Computed values

We ran r²SCAN on Zn2SnO4 (P4122), with 12.5% of Zn replaced by In (3.1 × 10^21 cm^-3) (periodic array of neutral dopants, site beside 4 O, at the undoped r2SCAN lattice, site symmetry 2) (remark: not checked against measurements; another form is close in energy, and other methods may prefer it) and found that its ⟨dNN⟩ around In is 2.070 angstrom, its distance from In to its closest neighboring atom is 2.056 angstrom, its longest In nearest-neighbor bond length is 2.084 angstrom, its In off-centering distance is 0.00 angstrom, its mean undoped-host bond length at the substitution site is 1.994 angstrom and its mean stress-free linear lattice strain is 1.141 %.
When a Ga atom (neighbours O at 1.84, 1.85 and 1.85 Å; nearest metal Ga at 3.06 Å; 1.69 Å from the defect) with the most spin in its sphere at an O vacancy with one H 4.3 Å away (charge 0; as H on metal; the missing O was bonded to 3 Ga; the metals nearest to the vacant site are Ga at 1.7 Å, Zn at 2.0 Å, In at 2.1 Å, Ga at 3.1 Å and Zn at 3.4 Å) in amorphous In-Ga-Zn oxide (In:Ga:Zn = 1:4:1) is calculated with HSE06 on r2SCAN geometries (remark: not checked against measurements; a learned potential made the glass; this method's Ga and In couplings were 30 to 70% too small in two measured radicals; the isotropic part lacks core polarization; this form is never the stable one in HSE06), the ⁶⁹Ga Fermi-contact hyperfine constant is 1777 MHz, the principal value of A(⁶⁹Ga) with the smallest magnitude is 1705 MHz, the principal value of A(⁶⁹Ga) with the second-largest magnitude is 1708 MHz and the ⁶⁹Ga hyperfine principal value (largest in magnitude) is 1919 MHz.
When an O atom (bonded to 1 In and 3 Zn; 3.07 Å from the defect) at an O vacancy with one H 3.0 Å away (charge -1; as H on metal; the missing O was bonded to 1 In and 3 Zn; the metals nearest to the vacant site are Zn at 1.4 Å, Zn at 1.5 Å, In at 2.1 Å, Zn at 2.5 Å and Zn at 3.2 Å) in amorphous In-Zn oxide (In:Zn = 1:3) is calculated with r²SCAN (remark: such values missed their lab check; a learned potential made the glass; it may ionize in a larger cell; metals trap two of the electrons, and in HSE06 such forms are almost never as stable as charge +1), the oxygen-17 quadrupolar coupling C_Q is -1.30 MHz and the η (EFG) is 0.77.
We ran HSE on an As vacancy with added Cl near the interface of Al2O3 on In0.5Ga0.5As(001) terminated by arsenic (1.1 Å into the In0.5Ga0.5As from interface 1, the upper As-terminated (001) face of In0.5Ga0.5As against Al2O3) (remark: one site in one model) and found that its net spin polarization N↑ − N↓ in charge state +1 is 1 μ_B, its shortest bond length of the Cl atom, to Al, charge state +1 is 2.153 angstrom, its IAO partial charge on Cl (charge state +1) is -0.28 e and its highest Hirshfeld atomic spin density, on Ga, q = +1 is 0.40 μ_B.
When ZrCp(NMe2)3 adsorbed on Si0.5Ge0.5(100), with OH on each dimer's Si and H on its Ge, on alternate sides of the row (coverage 0.82 per nm², intact) is calculated with HSE06-D3//r2SCAN+rVV10 (remark: not checked against measurements; one random arrangement of the alloy; at best metastable, as a reacted form is lower in r2SCAN+rVV10), the electronic adsorption energy ΔE_ads, exothermic negative is -1.13 eV.
When the first transition state in the aqueous cleavage of the Si-O bond of Si(C(CH3)3)(CH3)2-OSiH3 (a cluster model of a silylated oxide or low-k film) by F⁻ (3 further explicit waters, etchant at 1 mol/L, associative path; at this point: Si-F forms) is calculated with B3LYP-D4/C-PCM, the Si–O distance to the leaving group is 1.768 angstrom, the magnitude of the imaginary wavenumber is 111 cm-1, the interatomic distance r(Si-F) for the developing bond is 2.294 angstrom and the angle between the forming bond and the leaving-group bond is 173 °.
When an O atom (bonded to 3 In and 1 Zn; 2.71 Å from the defect) at an O vacancy with one H 2.9 Å away (charge -1; as H on metal; the missing O was bonded to 3 In and 1 Zn; the metals nearest to the vacant site are In at 1.9 Å, In at 2.1 Å, Zn at 2.2 Å, In at 2.2 Å and In at 3.6 Å) in non-crystalline In–Ga–Zn oxide with [In]:[Ga]:[Zn] = 4:1:1 is calculated with LAK on r2SCAN geometries (remark: such values missed their lab check; a learned potential made the glass; it may ionize in a larger cell; metals trap two of the electrons, and in HSE06 such forms are almost never as stable as charge +1), the oxygen-17 quadrupolar coupling C_Q is 3.96 MHz.
When CHOH adsorbed on Ir(111) precovered with 5.8 CH3C per nm² (1.03 nm² cell) is calculated with rev-vdW-DF2, the Bader net charge Q_ads is -0.16 e, the adsorption-induced work function change is 0.09 eV and the harmonic ν_max of the adsorbate is 3207 cm-1.
We ran r2SCAN molecular dynamics on the recoil ejection of Cl from the surface of initially clean W(110) surface with Cl at a coverage of 14.2 × 10¹⁴ cm⁻² (kick along the outward normal to the Cl atom, which has 1 Cl-W bond to the surface and is outermost, 0.85 nm² cell at 0 K, one trajectory after a recoil of 4.749 eV) and found that its normal kinetic energy of the Cl atom at 10.28 fs is 4.06 eV, its normal kinetic energy of the Cl atom at 22.55 fs is 2.81 eV, its normal kinetic energy of the Cl atom at 37.29 fs is 1.79 eV, its normal kinetic energy of the Cl atom at 55.07 fs is 1.15 eV, its normal kinetic energy of the Cl atom at 75.74 fs is 0.83 eV and its normal kinetic energy of the Cl atom at 102.5 fs is 0.66 eV.
When *H2O + *I → *HI + *OH on Pt(111) is calculated with r2SCAN+rVV10//rev-vdW-DF2 (remark: not checked against measurements), the ΔrE for separately adsorbed species is 2.33 eV.
When the elementary step CHCHNH2* + * → CHCHNH* + H* on Ni2Al3(10-11) with Al termination is calculated with rev-vdW-DF2 (remark: not checked against measurements), the ΔrE for separately adsorbed species is -0.63 eV.
We ran r2SCAN+rVV10 on the band of the symmetric C-H stretch of CH3 bonded to N (6 modes per cell) at the reacting site after the step Ge-O-H* + Hf(NMe2)4 → Ge-O-Hf(NMe2)3* + HNMe2 (earlier: GeCl4 binds at O-H and loses Cl as HCl, then H2O replaces the grafted group's Cl with OH, releasing HCl (three times)) on α-cristobalite SiO2(101) slab bearing 4.9 single silanols (≡Si-OH) per square nanometer of surface (1.6 nm² cell) (remark: the product may have lower forms) and found that its bond length averaged over the stretching bonds is 1.101 angstrom and its k∥ (Cartesian, interatomic, along the bond) is 27.4 eV/Å².
When the elementary step CCO* → C2* + O* on the Al/Cu-terminated η2-CuAl(001) surface, with cell axes ordered b < c < a is calculated with RPBE//rev-vdW-DF2 (remark: the surface itself rearranges), the activation barrier relative to the adsorbed reactant is 1.17 eV.
We ran HSE on Ge on Si's site near the interface of HfO2/SiO2 on Si(001) (0.2 Å into the amorphous HfO2 from interface 2, the first interface of SiO2 with HfO2, at a site bonded to 4 O, Fermi level at the VBM of Si, against Ge and Si) (remark: one site in one model; not checked against measurements) and found that its defect formation energy in charge state 0 is 3.76 eV.
We ran DD-RSH-CAM on substitutional palladium on the magnesium site in magnesium cadmium telluride Mg3CdTe4 (P-43m) (an ordered alloy) and found that its nearest-neighbour Pd–Te distance, charge state 0 is 2.70 angstrom, its off-center displacement of Pd (charge state 0) is 0.18 angstrom, its nearest-neighbour Pd–Te distance, charge state -1 is 2.74 angstrom, its off-center displacement of Pd (charge state -1) is 0.00 angstrom, its nearest-neighbour Pd–Te distance, charge state -2 is 2.68 angstrom and its off-center displacement of Pd (charge state -2) is 0.02 angstrom.
We ran PBEsol ΔSCF on r2SCAN+rVV10 geometries on a surface O atom (bonded to 3 Y, and to Al of the adsorbate; 0.3 Å below the adsorbate-free surface's top heavy atom) beside the adsorbed product of the step O-H* + AlMe3 → O-AlMe2* + CH4 on surface-hydroxylated bixbyite-structured Y2O3(111) bearing 3.1 bridge-bonded OH per nm² (coverage 0.52 per nm²) (remark: its lab check passed, but had no case like this; the product may have lower forms) and found that its binding energy Eb of the oxygen 1s level with respect to the vacuum level of the surface without adsorbates (calibrated to one measured line) is 533.82 eV and its O 1s chemical shift referenced to the substrate's own O 1s line is 0.68 eV.
When an excess bromine atom in a-Ta36Si14N50 (mean over cells, without zero-point energy) is calculated with r²SCAN (remark: not checked against measurements; a most stable site has a host atom moved to another place, and a lower one may have been missed; one hop may have a higher saddle; an unconverged hop may be higher; leaves out a cell with no converged saddle; for H in metallic glasses such barriers are mostly above the measured ones; a learned potential made the glass), the diffusion barrier is 4.64 eV.
When NO-for-S substitution in a free-standing octahedral (1T) SnS2 monolayer is calculated with r2SCAN+rVV10 + SOC (remark: such values missed their lab check), the trap level Et − Ev (0/−) is 1.42 eV, the trap depth Ec − Et (0/−) is 0.54 eV and the absolute (0/-1) transition level (vacuum level = 0) is -5.69 eV.
We ran r2SCAN with HSE06 band edges on Er on Be's site in wurtzite BeO (P63mc) (with chemical potentials relative to the elements of 0 eV for Er and 0 eV for Be) (remark: the guest's 4f shell is frozen; not checked against measurements) and found that its defect formation energy at the valence band maximum (q = +1) is -1.15 eV, its defect formation energy at the valence band maximum (q = 0) is 6.88 eV, its defect formation energy at the valence band maximum (q = -1) is 15.15 eV, its defect formation energy at the valence band maximum (q = -2) is 23.91 eV and its energy of defect formation with the Fermi level at the gap centre is 3.64 eV.
When a single Ni adatom on clean TaC(100) is calculated with rev-vdW-DF2 (remark: the same calculation in r2SCAN+rVV10 missed its lab check on barriers), the Ed (hopping, easiest direction) is 0.291 eV.
We ran r²SCAN on substitutional gold on the iridium site in iridium monosilicide (Pnma) (remark: not checked against measurements) and found that its dissolution energy of Au with elemental bulk Au and Ir as reference states is 1.13 eV.
We ran HSE on substitutional beryllium on the gallium site complexed with substitutional carbon on the oxygen site in β-gallium sesquioxide (C2/m) (charge 0, spin 1/2, on the Ga site with 4 O at a mean 1.84 Å and the O site with 3 Ga at a mean 1.87 Å, about C1 symmetry, nucleus: O with 1 Be at 1.67 Å and 3 Ga at 2.00 to 2.09 Å, 2.8 Å from the atom with the most spin) (remark: this charge is never the stable one) and found that its isotropic ¹⁷O hyperfine constant A_iso is -13.3 MHz, its anisotropic part b of the ¹⁷O hyperfine interaction (A∥ = a_iso + 2b) is -4.36 MHz, its ¹⁷O nuclear quadrupole coupling e²Qq/h is -0.76 MHz, its quadrupole asymmetry parameter is 0.51, its Voronoi spin population of the atom is 0.025 electrons and its local s-channel spin population (PAW-sphere projection) is 0.002 electrons.
When polar orthorhombic ZrO2 (space group Pca2₁) (clamped to the polar phase's (011) plane at +1% biaxial strain, in its own lowest orientation) is calculated with HSE06 on r2SCAN+rVV10 geometries (remark: not checked against measurements), the computed band gap is 5.49 eV.
We ran r2SCAN+rVV10 on a single Mo adatom on two layers of pseudomorphic W on Ru(0001) (remark: the added element's arrangement is assumed) and found that its shortest interatomic distance to W at the top of the lowest hopping barrier is 2.44 angstrom, its adatom height at the transition state of the easiest hop, relative to the clean surface's outermost atom is 1.78 angstrom, its net Bader charge at the saddle point of the lowest-energy hopping path is 0.01 e and its abs(μ_spin) on the adatom (Hirshfeld, easiest-hop saddle) is 0.00 μ_B.
When gaseous InH(NEt2) (name: (diethylamido)hydridoindium) is calculated with G0W0@ωB97X-D3(BJ)//ωB97X-D3(BJ) (remark: not checked against measurements), the vertical ionization energy from occupied level 13 (counted from the HOMO, degenerate levels as one) is 15.8 eV, the vertical ionization energy from occupied level 14 (counted from the HOMO, degenerate levels as one) is 18.8 eV, the vertical ionization energy from occupied level 15 (counted from the HOMO, degenerate levels as one) is 20.4 eV, the vertical ionization energy from occupied level 16 (counted from the HOMO, degenerate levels as one) is 22.6 eV, the vertical ionization energy from occupied level 17 (counted from the HOMO, degenerate levels as one) is 24.1 eV and the vertical ionization energy from occupied level 18 (counted from the HOMO, degenerate levels as one) is 24.2 eV.
We ran RPBE + harmonic transition-state theory on rescaled rev-vdW-DF2 geometries and vibrations on B diffusion from a deeper to a shallower site at Al/Ru-terminated RuAl(110) (1.3 B atoms/nm², from its most stable site 2.15 to 4.3 Å deep to that up to 2.15 Å deep) (remark: not checked against measurements) and found that its log₁₀[k(200 °C)/s⁻¹] is 3.4, its log₁₀[k(300 °C)/s⁻¹] is 5.1 and its log₁₀[k(400 °C)/s⁻¹] is 6.3.
We ran HSE06 on r2SCAN geometries on an O atom (bonded to 3 In; 2.55 Å from the defect) at interstitial H (charge -1; as H on metal; nearest metals In at 1.9 Å, In at 2.0 Å, In at 2.9 Å, In at 3.3 Å and In at 3.4 Å) in In2O3 in the amorphous state (remark: such values missed their lab check; a learned potential made the glass; the structure isn't a minimum in HSE06; usually not the lowest form at this charge) and found that its oxygen-17 quadrupolar coupling C_Q is 4.73 MHz.
We ran PBE0-D3(BJ)/SMD//B3LYP-D4 on the aqueous reaction of the F⁻ ion with B(OH)2-OSi(OH)3 (a cluster representing borosilicate glass) that breaks the B-O bond (1 further explicit water, etchant at 1 mol/L, associative path) (remark: this method missed its lab check; with so few waters the separated reactants lie too high, so the etchant seems too reactive) and found that its ΔG of the reactant complex vs. separated reactants (25 °C) is -35.7 kJ mol⁻¹, its ΔG‡(TS1) vs. separated reactants (B–F formation, 25 °C) is 6.0 kJ mol⁻¹, its Gibbs free energy of the intermediate (adduct) relative to the separated reactants at 25 °C is -34.2 kJ mol⁻¹, its G_rel(TS2) at 25 °C (B–O bond rupture, isolated reactants = 0) is 45.6 kJ mol⁻¹ and its Gibbs energy ΔG of the post-reactive complex relative to the reactants at infinite separation (25 °C) is -30.3 kJ mol⁻¹.
We ran HSE on Ga on Ge's site next to In on Ge's site in diamond-cubic Ge (Fd-3m) (net spin 1 μB at charge -1 and 0 μB at charge -2) (remark: the pair isn't bound at some charges; from an extrapolated curve; such barriers missed their lab check, and real ones can be far lower) and found that its Marcus barrier for electron capture in charge state -1 is 0.08 eV, its classical hole capture barrier at charge -2 from the configuration coordinate diagram is 0.19 eV and its Marcus barrier for hole capture in charge state -2 is 0.12 eV.
We ran harmonic transition-state theory on r2SCAN+rVV10//rev-vdW-DF2 on the loss of one H atom from adsorbed BH3 to the Mo(321) surface, leaving BH2* and H*, at an iodine precoverage of 6.3 atoms per nm² (1.11 nm² cell) (remark: the same calculation in rev-vdW-DF2 missed its lab check on clean surfaces' barriers; any barrier to entering the layer is left out) and found that its log10(reaction probability per collision from the gas) at 300 °C, site blocking by the layer ignored is 0.0.
When C on O's site near the interface of amorphous HfO2 on amorphous InGa3Zn2O8 (1.9 Å into the amorphous InGa3Zn2O8 from interface 1) is calculated with r²SCAN (remark: one site in one model; one charge is only metastable; the glass itself may hold the carrier; includes a wider rearrangement of the stack; the same calculation in HSE06 missed its lab check), the +4/+2 trap level above the valence band edge of amorphous InGa3Zn2O8 is 2.34 eV, the +2/-2 trap level above the valence band edge of amorphous InGa3Zn2O8 is 2.70 eV and the -1/-2 trap level above the valence band edge of amorphous InGa3Zn2O8 is 2.02 eV.
We ran r²SCAN on Cl bound to the Si vacancy in dinickel silicide (Pnma) (Cl next to 9 Ni) (remark: rough, from a coarse k-mesh) and found that its Ω_rel is 6.2 Å3.